crystal & symmetry & theory & result \\
\hline
Pd5Co & Cmmm & HSE03 & computed band gap 0.0 eV \\
Ni2Co5 & C2/m & AM05 & density of states within about 0.2 eV of the Fermi level 1.053 states/eV per atom; spin polarisation near the Fermi level -70.68 %; largest spin moment on one atom 1.616 μB \\